formula & space group & theory & result \\
\hline
C7H2BrF4NO & #2 & r2SCAN+rVV10 & energy above the hull (EAH) 397 meV per atom; cohesive energy per atom 4.94 eV per atom; crystal density 2.44 g/cc \\
MoNi7 & P-6m2 & r²SCAN & dNN(Ni–Ni) 2.46 angstrom; first-neighbor distance r(Mo–Ni) 2.50 angstrom \\
Ta4InSnC2 & #187 & r²SCAN & zz component of the C electric-field-gradient tensor in its principal axis system 0.11 ×10²¹ V/m²; carbon electric field gradient (EFG) asymmetry parameter 0.00 \\
C15H18O4S & P-1 & r2SCAN+rVV10 & average Bader volume per C atom 9.3 Å³; average Bader volume per H atom 6.5 Å³; average Bader volume per O atom 16.2 Å³; average Bader volume per S atom 16.2 Å³ \\
AgF & #194 & r²SCAN & zz component of the Ag electric-field-gradient tensor in its principal axis system -1.10 ×10²¹ V/m²; silver electric field gradient (EFG) asymmetry parameter 0.00; zz component of the F electric-field-gradient tensor in its principal axis system 0.91 ×10²¹ V/m²; fluorine electric field gradient (EFG) asymmetry parameter 0.00 \\
Co2GeTa4Se12 & #12 & r2SCAN+rVV10 & Se 4p PDOS per atom integrated over occupied states 4.3; Se 4p-band center vs. EF (occupied states) -3.38 eV \\
Cs2YGaI6 & Fm-3m & r2SCAN+rVV10 & average electron effective mass 1.00 mₑ \\
NpSb2O6 & #12 & r2SCAN+rVV10 shifted to the HSE06 gap & static refractive index n(0) 2.26; clamped-ion dielectric permittivity ε(∞) 5.10; n(589 nm) 2.41; birefringence Δn at long wavelengths 0.163; 589 nm birefringence 0.213; threshold energy for direct absorption of 1 per micrometer 2.51 eV \\
Ti4CrIr3 & #123 & r²SCAN & density of states at the Fermi level with spin-orbit coupling 0.78 per eV per atom; SOC-corrected cohesive energy 5.86 eV per atom \\
CaY2O4 & #227 & r2SCAN with spin–orbit coupling & hole-band spin splitting 0.00 meV; coefficient α of the SOC-induced valence-band spin splitting 0.00 eV Å; conduction-band spin splitting Δc 0.00 meV; conduction-band spin-splitting coefficient α 0.00 eV Å \\
KNaReCl6 & P-31c & r2SCAN+rVV10 & Re-site μ_spin magnitude (incl. SOC) 1.79 Bohr magnetons \\
Mg3Ir2In & Cmmm & r²SCAN & density of electronic states at εF 0.28 per eV per atom \\
Er3FeGe3 & #63 & r²SCAN & formation energy from the elements -0.7 eV per atom \\
La8Si3Te4S & #166 & r2SCAN+rVV10 & density of electronic states at εF 0.33 per eV per atom \\
Y2Fe3Si & #194 & r²SCAN & volume per atom 17 A^3/atom \\
Sc6Cu5Zn & #65 & r²SCAN & plasma energy 4.51 eV; vF,rms 4.65 ×10⁵ m/s; ρλ 11.8 ×10⁻¹⁶ Ω m²; minimum plasma frequency 4.33 eV; ωp,max 4.66 eV; resistivity scaling figure of merit ρλ for the best axis 11.3 ×10⁻¹⁶ Ω m² \\